Crystal  Symmetry  Case  Theory  Work function Φ [eV]
BaMgGe  P4/nmm  (100)-oriented surface, outermost layer BaMgGe, subsurface BaMgGe  r2SCAN meta-GGA  2.62